DFT results

When AlCu₂Nb [P4/mmm] is calculated with r2SCAN, the elastic tensor component C44 is 123.2 GPa, the Poisson's ratio (Hill) is 0.319, the longitudinal wave speed cL in a polycrystal is 5.763 km s⁻¹, the transverse sound velocity vt of the polycrystalline aggregate is 2.973 km s⁻¹ and the Debye characteristic temperature from elastic data is 413.1 K.